We ran vdW-DF-cx on InGaP2(11-20) (P3m1) (d_slab = 6.0 Å) and found that its ionization potential (IP) is 5.4 eV.